r2SCAN+U run on IrVO3 (Pm, no. 6) (remark: the magnetic order is undecided) finished: maximum magnetic moment on an individual atom = 0.89 Bohr magnetons, saturation magnetization = 0.29 T, magnitude of the spin polarisation of the Fermi-level density of states = 17 %, energetic preference for ferromagnetism over the lowest-lying alternative ordering = 0.0 meV per magnetic atom